Within PBEsol, the (010) surface of UCoGe (space group Pnma) (4.3 Å film) is found to have a work function of 4.30 eV.

Within r²SCAN, the neutral point defect V_Sc (14-fold site) in SbSc₅Sn₂ (space group No. 140) (32-atom cell) is found to have a mean outward shift of the defect site's first shell of neighbours of -0.028 Å and a largest shift of a host atom of 0.095 Å.

The point defect Cl_S (site 8 of 10) in ordered Hf₀.₄Zr₀.₂Ti₀.₄S₂ (space group No. 156) (1 in 30) was studied in r²SCAN+rVV10, where its substitution energy equals -0.08 eV.

Within HSE06, the neutral point defect Bi_Li in BiLiSe₄Sn₂ (space group No. 10) (32-atom cell) is found to have a calculated gap between filled and empty levels of 0.000 eV.

The (1 0 0) face of CN₂Sc₆ (space group No. 12) (20.6 Å film) was studied in HSE06, where its calculated band gap equals 0.00 eV.

The (1 0 0) face of CdMg₂S₂Se (space group No. 36) (6.2 Å film) was studied in HISS, where its ionization energy equals 7.05 eV.

Within MACE-MPA-0+D3(BJ) (machine-learned potential), the neutral point defect V_Te in a sheet of BiSiTe₃ (30-atom cell, from the pure elements) is found to have a formation energy of 1.22 eV.

MgNd₂Ni₂ (space group No. 127) was studied in PET-OMat-S (machine-learned potential), where its formation energy equals -0.31 eV/atom.